formula; system; theory; remark; axial ⁹¹Zr hyperfine coupling b (A∥ = a + 2b) [MHz]
m-zirconium(IV) oxide; complex of a N-for-O substitution and a Ca-for-Zr substitution, charge +2, spin 1/2, on the O site with 3 Zr at a mean 2.09 Å, about C1 symmetry, nucleus: Zr with 7 O at 2.04 to 2.32 Å, 3.12 Å from the atom with the most spin; HSE06; the isotropic part lacks core polarization; -2.20